Formula  Symmetry  Case  Functional  Work function [eV]
MgRh₄Ge₆  I4̄2m, No. 121  (001) facet, 9.0 Å thick film  optPBE-vdW  4.99